bixbyite In2O3 [Ia-3], v_{In}, on the In site with 6 O neighbours at a mean 2.19 Å, net spin 3 μB at charge +2 and 2 μB at charge +1 / DD-r2SCAN (remark: the same atoms are lower as another defect; the spin is unsure; the host also self-traps holes; from an extrapolated curve; such barriers missed their lab check, and real ones can be far lower) / classical capture barrier from the configuration-coordinate curves (hole capture at charge +1) 0.00 eV
elementary step Al(C2H5)Cl* → AlCl* + C2H5* on IrAl(110) with mixed Al/Ir termination / harmonic transition-state theory on rev-vdW-DF2 (remark: this method missed its lab check on barriers) / log10 of the forward rate constant in s⁻¹ (200 °C) 6.1 / log10 of the forward rate constant in s⁻¹ (300 °C) 7.1 / log10 of the forward rate constant in s⁻¹ (400 °C) 7.9 / log10 of the backward rate constant in s⁻¹ (300 °C, per site at unit coverages) 5.4
amorphous SiO2 with 4.1 OH per 100 Å² of surface, reaction [C4H10O3P]* + Ru(chd)(CO)3 → [C4H10O3P]Ru(chd)(CO)2* + CO (Ru(chd)(CO)3 = tricarbonyl(1,3-cyclohexadiene)ruthenium) at a full inhibitor layer of butylphosphonic acid (bound by BuPO3H2 + OH* → PC4H10O3* + H2O; 3.4 per nm²), less one molecule per cell,, 1.45 nm² cell, gas at 10 Pa / transition-state theory on optB88-vdW//r2SCAN+rVV10 (remark: not checked against measurements; no saddle was found; one patch of a glass that a learned potential made; the products lie above the transition state; the slab has a lower form; with estimated vibrations) / log10 of the reaction probability per collision (250 °C) -8.0
a Si dangling bond (backed by two C and one N) near the interface of nitrided SiO2 on 4H-SiC(11-20), 0.6 Å into the 4H-SiC from interface 1, total charge 0, reaction: Si-F + H2O → Si-OH + HF / HISS (remark: one path at one site in one model; an end point may not be fully relaxed; the path dips below its start; the reactants have a lower arrangement; not checked against measurements) / energy of the initial state relative to the neutral passivated site alone and H2O in the gas 0.50 eV
reaction NbCl5(g) + 11/2 SiHCl3(g) + H2(g) → NbSi2(s) + 7/2 SiCl4(g) + 15/2 HCl(g) / optB88-vdW//rev-vdW-DF2 (remark: this method missed its lab check, putting depositions too far uphill) / electronic reaction energy 4.58 eV / reaction free energy with each gas at 1 bar (200 °C) 2.66 eV / reaction free energy with each gas at 1 bar (300 °C) 2.28 eV / reaction free energy with each gas at 1 bar (400 °C) 1.91 eV
gaseous dichlorodioxomolybdenum (MoO2Cl2), Mo atom (bonded to 2 O and 2 Cl), isolated molecule / r2SCAN ΔSCF on r2SCAN+rVV10 geometries (remark: its lab check passed, but lacked some of these elements; its calibration, in a metal, may not carry over; functionals disagree widely; less sure for a transition metal in a compound) / core-level Mo 3d5/2 binding energy (from the vacuum level, calibrated to one measured line) 239.61 eV
amorphous In-Ga mixed oxide with a molar In-to-Ga ratio of 1:5, interstitial H (charge -1; with two electrons trapped on metals) / r²SCAN (remark: not checked against measurements; a learned potential made the glass; without the cell's charged background, about 0.2 eV higher per unit of positive charge; with the core hole its sign may differ; some sites include a lasting rearrangement of the glass; most sites are probably less stable than at charge +1) / initial-state O 1s binding-energy shift (averaged over the O other than a hydroxyl's within 4 Å of the defect, relative to the same atoms without it, mean over 8 sites) -0.10 eV / initial-state O 1s binding-energy shift (averaged over the O other than a hydroxyl's within 4 Å of the defect, relative to the same atoms without it, lowest of 8 sites) -0.30 eV / initial-state O 1s binding-energy shift (averaged over the O other than a hydroxyl's within 4 Å of the defect, relative to the same atoms without it, highest of 8 sites) 0.00 eV
the gas-phase dissociative ionization e⁻ + BMe2(StBu) → BMe2⁺ + StBu + 2 e⁻ / ωB97M-V//ωB97X-D3(BJ) (remark: not checked against measurements) / thermochemical threshold energy at 0 K 10.41 eV
amorphous In-Ga-Zn oxide (In:Ga:Zn = 2:1:2), Ga atom (with a share of the trapped electrons; neighbours O at 1.87, 1.87 and 1.97 Å; nearest metal Zn at 2.55 Å; 1.53 Å from the defect) at an O vacancy (charge 0; the missing O was bonded to 1 In, 1 Ga and 1 Zn; nearest metals Ga at 1.5 Å, Zn at 1.6 Å, In at 2.2 Å, Zn at 3.3 Å and Zn at 3.4 Å) / HSE06 on r2SCAN geometries (remark: such values missed their lab check; a learned potential made the glass) / quadrupole coupling C_Q of ⁷¹Ga 15.1 MHz / field-gradient asymmetry η 0.31
polar orthorhombic (Pca21) Hf0.5Zr0.5O2 with Ga on 3.12% of the cation sites and F on 1.56% of the anion sites, stress-free, one quasi-random Zr16Hf15GaO63F cell, uniform polarization reversal with oxygen crossing the cation planes, through Pbcm / HSE06 on r2SCAN+rVV10 geometries / theoretical band gap (at the transition state) 5.62 eV
melt-quenched amorphous InGaZnO4 (quench rate 3 K/ps), O atom (bonded to 3 Ga; 3.35 Å from the defect) at interstitial H (charge +1; as a hydroxyl; nearest metals Zn at 2.5 Å, In at 2.6 Å, Ga at 2.9 Å, Zn at 2.9 Å and Zn at 3.1 Å) / HSE06 on r2SCAN geometries (remark: such values missed their lab check; a learned potential made the glass; includes a lasting rearrangement of the glass) / quadrupole coupling C_Q of ¹⁷O 6.44 MHz
clean TiN(100) surface, reaction RuO4 → RuO3* + O* at a full inhibitor layer of benzenethiol (bound by PhSH → C6H5S* + ½ H2; 2.8 per nm²), less one molecule per cell,, 1.78 nm² cell / optB88-vdW//r2SCAN+rVV10 (remark: not checked against measurements; from a constrained structure, not a true saddle; the inhibitors move aside, over an unknown barrier) / transition-state energy (relative to the separated reactants) -6.61 eV / shift of the transition-state energy by the inhibitor (inhibited less uninhibited surface, each at its best site) -0.54 eV
gas-phase ion-pair formation e⁻ + Zn(acac)2 → Zn(acac)⁺ + acac⁻ + e⁻, acac: acetylacetonato / B2GP-PLYP-D3(BJ)//ωB97X-D3(BJ) (remark: not checked against measurements) / thermochemical threshold energy at 0 K 8.38 eV
uncovered Ru(0001) surface, reaction Cu(acac)2 → Cu(acac)* + acac* (dissociative adsorption), 1.01 nm² cell / rev-vdW-DF2//r2SCAN+rVV10 (remark: r2SCAN+rVV10 missed its lab check on barriers; a higher saddle may lie on the way; a lower path may exist; crowded by its periodic images; the saddle covers only a later part of the step; the saddle covers only part of the step) / activation barrier (from the start of the path) 0.21 eV / transition-state energy (relative to the separated reactants) -2.84 eV / reverse barrier 0.27 eV / overall barrier (largest rise from any state to a later one) 0.21 eV
Ni [Fm-3m], solute Au on the (111) surface, unreconstructed, with the B step (close-packed, with a triangular microfacet), on the vicinal (332) surface with terraces 11.3 Å wide, one Au per 7.3 Å of step, with Au as an adatom on the terrace, in an hcp hollow / PBEsol / magnetic moment of Au 0.1 μB
wurtzite GaN co-doped with Mg (8.33% of cation sites) and Hf (8.33% of cation sites), stress-free, one quasi-random Ga40Mg4Hf4N48 cell / r²SCAN (remark: not checked against measurements) / longitudinal sound speed along c at open circuit 7.29 km/s
a free-standing (010) film of 4 cation layers cut from polar orthorhombic (Pca21) Hf0.5Zr0.5O2, polar axis c, Hf and Zr in alternate planes, with 2 H2O taken up on each face per 27 Å² cell / r2SCAN on r2SCAN+rVV10 geometries (remark: not checked against measurements) / energy relative to the bulk monoclinic (P21/c) phase and free H2O at 0 K -3.3 meV per cation / energy of the crystal that it was cut from relative to the bulk monoclinic (P21/c) phase 54.6 meV per cation
Ti bulk diffusion in W (bcc) / r²SCAN (remark: this method missed its lab check) / migration barrier of the pair of substitutional Ti and a vacancy on W sites 1.97 eV
tetragonal HfSiO4 [I4_1/amd], interstitial gallium (Ga_{i}) diffusion, path: the lowest for long-range travel along one line, charge +3 / HSE06 (remark: not checked against measurements) / migration barrier 0.30 eV / migration volume (positive if pressure raises the barrier) 1.7 Å³ / slope of the migration barrier with tensile biaxial strain in the (001) plane -60 meV/% / slope of the migration barrier with tensile strain under uniaxial stress along [100] -29 meV/%
AuAl [P21/m], interstitial Cl, cell with β = 92° / r2SCAN + defect scattering theory (remark: not checked against measurements; a host atom left its site as it relaxed; may depend on the cell's size) / residual resistivity in the dilute limit (averaged over directions) 28.0 μΩ cm per at.% / residual resistivity in the dilute limit (along a) 37.4 μΩ cm per at.% / residual resistivity in the dilute limit (along b) 28.8 μΩ cm per at.% / residual resistivity in the dilute limit (along c) 17.7 μΩ cm per at.%
an N vacancy near the interface of Si3N4 on the polar faces of GaN, 3.3 Å into the GaN from interface 2, the N face, (000-1), of GaN against Si3N4, total charge +2, reaction: H in the N vacancy → the vacancy + H on a nearby anion / HSE06 + transition-state theory with a kT/h prefactor (remark: one path at one site in one model; a higher saddle may be missing; not checked against measurements) / log10 of the zero-point-corrected forward rate per second (at 125 °C) -9.3 / log10 of the zero-point-corrected forward rate per second (at 400 °C) 0.0 / log10 of the zero-point-corrected reverse rate per second (at 125 °C) -15.4 / log10 of the zero-point-corrected reverse rate per second (at 400 °C) -3.6
Si, C_{i}, charge +1, C2v symmetry, atom: the defect's C, with 3 Si as neighbours / r²SCAN / on-site force constant (stiffest axis, with all other atoms held) 26.6 eV/Å² / on-site force constant (middle axis, with all other atoms held) 25.6 eV/Å² / on-site force constant (softest axis, with all other atoms held) 3.83 eV/Å²
S substituting for Si at the (131) twin boundary in C54 TiSi2, substituting on the most open Si site, one solute atom per 0.73 nm², with a the shortest axis and c the longest / r²SCAN (remark: not checked against measurements) / segregation energy from a substitutional site in bulk TiSi2 (negative if bound) 0.22 eV
tetragonal Al3Zr [I4/mmm], randomly placed Al atoms on Zr sites, D023 structure, 2.9 per 100 lattice sites, or 12% of the Zr sites / PBEsol / density 4.01 g/cm³ / volume change from the perfect crystal with as many sites (uncertain by 0.5 points or more) -0.1 %
gas-phase dissociative ionization e⁻ + ZrCp(NH2)3 → Zr(NH2)3 + Cp⁺ + 2 e⁻ / B2GP-PLYP-D3(BJ)//ωB97X-D3(BJ) (remark: not checked against measurements) / thermochemical threshold energy at 0 K 12.47 eV
hydrogenated amorphous silicon nitride (a-SiN:H, 20 at.% H, Si44N62H26 supercell), one NH3 molecule, at one cell's bottleneck, in a ring of 9 Si and 9 N atoms, centred 1.7 Å from the nearest atom of the undisturbed glass, closest contact N to H 1.66 Å / r2SCAN on r2SCAN+rVV10 geometries (remark: not checked against measurements; the glass is a bond-switching model; for the intact gas, which may also react with the glass) / barrier to permeation (highest point of the easiest path through the glass, relative to the free gas) 1.19 eV / barrier to diffusion (highest point of the easiest path through the glass, relative to the lowest site) 1.71 eV
gaseous BHCl⁺, singlet, cation of: chlorohydridoboron / ωB97X-D3(BJ) / zero-point energy 0.338 eV
gas-phase dissociative ionization e⁻ + ZrCpBr2 → ZrCpBr⁺ + Br + 2 e⁻ / ωB97M-V//ωB97X-D3(BJ) (remark: not checked against measurements) / thermochemical threshold energy at 0 K 10.66 eV
4H-SiC [P63mc], N on C's site next to interstitial H, on the quasi-cubic site of C, net spin 0 μB at charge +2 and 1 μB at charge +1 / HSE06 (remark: a lower electronic state was found; it has rearranged away from the named sites; one charge is never the lowest (negative U); the pair isn't bound at some charges; one vibration describes it poorly; such barriers missed their lab check, and real ones can be far lower) / classical capture barrier from the configuration-coordinate curves (hole capture at charge +1) 0.15 eV
wurtzite AlN with B on 4.17% of the cation sites, (0001) film at -2% biaxial strain, one quasi-random Al46B2N48 cell / LDA (remark: not checked against measurements) / longitudinal sound speed along c at open circuit 11.54 km/s
rutile TiO2 codoped with 1 B_Ti and 1 F_O per 8 f.u., lowest arrangement found, stress-free, space group P1, the ideal rutile cell's axes a ≤ b, single domain at 0 K and fixed strain / PBEsol (remark: the same calculation in r2SCAN+rVV10 missed its lab check; the cell is polar, so this may be a frozen ferroelectric's response; undoped rutile TiO2 comes out much too soft) / mean static permittivity 89.8 / static permittivity along a 91.8 / static permittivity along b 97.1 / static permittivity along c 80.4
β-Si3N4(0001) functionalized with NH2 at 6.0/nm² and NH at 6.0/nm², band of the umbrella of CH3 bonded to N (4 modes per cell) at the reacting site after the step N-H* + HfCp(NMe2)3 → N-Hf(C5H5)(NMe2)2* + HNMe2, 1.5 nm² cell / PBEsol (remark: such values missed their lab check in r2SCAN+rVV10; the product may have lower forms) / harmonic wavenumber (intensity-weighted mean) 1379 cm-1